{"compound": "trigonal I1 O6 Ra1 Tl1", "space_group": "P312, No. 149", "method": "DFT-r2SCAN", "one-dimensional rms displacement of Tl atoms at 0 K [Å]": 0.034, "one-dimensional rms displacement of Ra atoms at 0 K [Å]": 0.035, "one-dimensional rms displacement of I atoms at 0 K [Å]": 0.033, "one-dimensional rms displacement of O atoms at 0 K [Å]": 0.063}